With r2SCAN, we obtain for TiSiC2 [P63mc] (+1.5% uniaxial strain along [11-20], other dimensions held) an average nearest-neighbor distance of 1.935 Å, a shortest Ti nearest-neighbour distance of 2.003 Å and a d_max from Ti to its first coordination shell of 2.083 Å.

Calculations on Ca3HfCrO7 [I4mm] with r2SCAN yield a volume of 13 Å3/atom.

Calculations on beta-TiCu3 with BEEF-vdW yield a volume of 13 Å3/atom.

Calculations on WAl5 [R32] (+2% biaxial strain in the (10-10) plane) with r2SCAN yield a D(E) averaged from about 0.2 eV below to about 0.2 eV above E_F of 0.264 states/eV per atom, a ΔE vs. the undeformed cell of 11.36 meV atom⁻¹ and a direction-averaged in-plane stress σ_ip (positive for tension) of 5.901 GPa.

With LDA (VWN), we obtain for tetragonal CoNi2Ga [P4/mmm, #123] (-1% biaxial strain in the (001) plane) a magnetization M of 0.5 Bohr magnetons per atom.

Calculations on orthorhombic Ta3Pt [Cmmm, #65] (at 8 GPa) with PBEsol+SOC yield a D(E) averaged from about 0.2 eV below to about 0.2 eV above E_F of 0.939 states/eV per atom and an avg. Fermi velocity v_F of 3.868 10⁵ m/s.

With r2SCAN+D3(BJ), we obtain for C6N6S3 [P21/m] a CBM effective mass of 1.83 m_0.

With GFN1-xTB (tight binding), we obtain for orthorhombic NbMoSe4 [Cmm2, #35] (remark: doubtful: it relaxed to a cell whose proportions differ from the given one's by over 8%) a D(E) averaged from about 0.2 eV below to about 0.2 eV above E_F of 0.771 states/eV per atom.

With PBEsol, we obtain for trigonal Ni5Cu7 [P3m1, #156] (+2.4% biaxial strain in the (0001) plane) an out-of-plane strain ε_⊥ for the (0001) orientation of -1.558 %.

With PET-OMat-S+D3(BJ) (machine-learned potential), we obtain for In2Ga3As5 [Imm2] an E_f of -0.2 eV atom⁻¹.

Calculations on rhombohedral Zr2PbB [R-3m, #166] with TASK yield a calculated bandgap energy of 0.0 eV.

With HSEsol, we obtain for tetragonal Hf4WCN4 [I4mm, #107] a calculated bandgap energy of 0.0 eV.

With HSE06, we obtain for trigonal Mg3Pd4Pb2 [P-3m1, #164] a volume of 18 Å3/atom.

With PBEsol, we obtain for tetragonal ZrPt2Si2 [I4/mmm, #139] (on the lattice of ZrNi2Si2) a D(E) averaged from about 0.2 eV below to about 0.2 eV above E_F of 0.532 states/eV per atom, an elastic modulus C11 of 194.7 GPa, an elastic modulus C12 of 580.6 GPa, an elastic modulus C13 of 359.2 GPa, an elastic modulus C33 of 606.3 GPa and an elastic modulus C44 of 98.92 GPa.

With r2SCAN, we obtain for BaInAlF6 [P312] (remark: doubtful: the cell is unstable against strain in DFT) an elastic modulus C11 of 47.53 GPa, an elastic modulus C12 of 84.45 GPa, an elastic modulus C13 of 16.44 GPa, an elastic modulus C33 of 19.84 GPa and an elastic modulus C44 of 4.60 GPa.

With SevenNet-0 (machine-learned potential), we obtain for Sr2ZnH6 [P-3m1] an E_f of -0.4 eV atom⁻¹.

With rVV10, we obtain for C16H12N8Te2 [P-1] (remark: doubtful) a harmonic mean of the directional hole effective masses of 3.520 m_0.

Calculations on orthorhombic CsAuMnTe2 [Cmme, #67] (spins up-up-down) with HSE06 (remark: doubtful: the k-mesh, or the interpolation on it, may be too coarse) yield an energy relative to the ferromagnetically initialized state of -95.67 meV per Mn atom.

Calculations on rhombohedral Hg2Zn3S5 [R3m, #160] with PBEsol yield a harmonic mean of the directional hole effective masses of 0.250 m_0.

Calculations on ScAgCu4 [F-43m] with PBEsol yield a lowest zone-center optical phonon frequency (negative if imaginary) of 107.2 1/cm.

With SevenNet-0 (machine-learned potential), we obtain for tetragonal NbPt2Co [P4/mmm, #123] an elastic modulus C44 of 91.91 GPa, a Poisson's ratio ν_H in the Hill approximation of 0.374, a longitudinal sound velocity v_l (polycrystalline) of 4.797 km s⁻¹, a polycrystalline transverse sound velocity of 2.150 km s⁻¹ and a Debye temperature (elastic) of 292.6 K.

Calculations on cubic Fe3As [Pm-3n, #223] with optB88-vdW yield a volume of 12 Å3/atom.

Calculations on trigonal Ga3Al3P4N2 [P3m1, #156] with PBEsol+SOC yield an E_f of -0.4 eV atom⁻¹.

Calculations on tetragonal Mo2Ag2CoAl3 [P4mm, #99] with r2SCAN yield a magnetization M of 0.3 Bohr magnetons per atom.